Simulation summary

ligand-exchange pathway from ReF₆ + AlCl₃ to ReClF₅ + AlCl₂F in the gas phase by ωB97X-D3(BJ) => transition-state entropy at 298 K and 1 bar (relative to the separated reactants, doublet path, step 2 of 2) -177.1 J/(mol K), zero-point contribution to the transition-state enthalpy (relative to the separated reactants, doublet path, step 2 of 2) 7.4 kJ/mol
ligand-exchange pathway from RhF₆ + SiH₂I₂ to RhF₅I + SiH₂FI in the gas phase by ωB97X-D3(BJ) => transition-state entropy at 298 K and 1 bar (relative to the separated reactants, quartet path, step 2 of 2) -134.8 J/(mol K), zero-point contribution to the transition-state enthalpy (relative to the separated reactants, quartet path, step 2 of 2) 0.6 kJ/mol